DFT results

| formula | space group | system | theory | remark | result |
|---|---|---|---|---|---|
| cubic Y2O3 | Ia-3 | interstitial Si (Si_i), chemical potentials referenced to the elemental phases | hybrid DFT (HSE06) | a lower state may be missing; not checked against measurements | defect formation energy with EF halfway between the VBM and CBM 0.31 eV; most stable charge state with the Fermi level at midgap 4 e; E_form at the VBM (q = +4) -10.99 eV; E_form at the VBM (q = +2) -3.86 eV; E_form at the VBM (q = 0) 4.56 eV; E_form at the VBM (q = -2) 14.31 eV |
| monoclinic HfO2 | P21/c | interstitial As, with the pure elements as reservoirs | hybrid DFT (HSE06) | a lower state may be missing; not checked against measurements | defect formation energy with EF halfway between the VBM and CBM 4.85 eV; most stable charge state with the Fermi level at midgap 3 e; E_form at the VBM (q = +3) -3.67 eV; E_form at the VBM (q = +1) 2.36 eV; E_form at the VBM (q = -1) 10.71 eV; E_form at the VBM (q = -3) 19.52 eV |
| α-SnO | P4/nmm | Pt-for-Sn substitution (PtSn), chemical potentials referenced to the elemental phases | r2SCAN+rVV10 with HSE06 band edges | an unsure finite-size correction; not checked against measurements | defect formation energy with EF halfway between the VBM and CBM 2.93 eV; most stable charge state with the Fermi level at midgap 0.00 e |
| zinc blende GaAs | F-43m | interstitial Mo (Mo_i), chemical potentials referenced to the elemental phases | rev-vdW-DF2 with HSE06 band edges | a lower state may be missing; not checked against measurements | defect formation energy with EF halfway between the VBM and CBM 3.73 eV; most stable charge state with the Fermi level at midgap 1 e |
| zinc blende Ge0.5Si0.5 | - | Hf-for-Si substitution (HfSi), chemical potentials referenced to the elemental phases | r2SCAN with HSE06 band edges | not checked against measurements | defect formation energy with EF halfway between the VBM and CBM 2.16 eV; most stable charge state with the Fermi level at midgap 0.00 e |
| alpha-quartz SiO2 | P3_221 | Fe-for-Si substitution (FeSi), chemical potentials referenced to the elemental phases | hybrid DFT (HSE06) | a hybrid suits this metal reservoir poorly; not checked against measurements | defect formation energy with EF halfway between the VBM and CBM 4.81 eV; most stable charge state with the Fermi level at midgap -1 e; E_form at the VBM (q = +1) 5.93 eV; E_form at the VBM (q = 0) 6.42 eV; E_form at the VBM (q = -1) 8.71 eV; E_form at the VBM (q = -2) 15.73 eV |
| ZB InAs | - | interstitial K (K_i), chemical potentials referenced to the elemental phases | hybrid DFT (HSE06) | a lower state may be missing; not checked against measurements | defect formation energy with EF halfway between the VBM and CBM 0.88 eV; most stable charge state with the Fermi level at midgap 1 e; E_form at the VBM (q = +1) 0.67 eV |
| zinc blende GaSb | F-43m | Y-for-Ga substitution (YGa), chemical potentials referenced to the elemental phases | rev-vdW-DF2 with HSE06 band edges | an unsure finite-size correction; not checked against measurements | defect formation energy with EF halfway between the VBM and CBM -0.20 eV; most stable charge state with the Fermi level at midgap 0.00 e |
| Si2ON2 | Cmc21 | Cr on Si's site, with the pure elements as reservoirs | rev-vdW-DF2 with HSE06 band edges | not checked against measurements | defect formation energy with EF halfway between the VBM and CBM 3.10 eV; most stable charge state with the Fermi level at midgap 0.00 e |
| diamond cubic Si | Fd-3m | Te on Si's site, with the pure elements as reservoirs | rev-vdW-DF2 with HSE06 band edges | not checked against measurements | defect formation energy with EF halfway between the VBM and CBM 1.81 eV; most stable charge state with the Fermi level at midgap 1 e |
| cassiterite (SnO2) | - | interstitial B (B_i), chemical potentials referenced to the elemental phases | hybrid DFT (HSE06) | a lower state may be missing; not checked against measurements | defect formation energy with EF halfway between the VBM and CBM -4.12 eV; most stable charge state with the Fermi level at midgap 3 e; E_form at the VBM (q = +3) -8.41 eV |
| zincite (ZnO) | - | Er-for-Zn substitution (ErZn), chemical potentials referenced to the elemental phases | hybrid DFT (HSE06) | the guest's 4f shell is frozen; not checked against measurements | defect formation energy with EF halfway between the VBM and CBM -4.71 eV; most stable charge state with the Fermi level at midgap 1 e; E_form at the VBM (q = +1) -5.98 eV |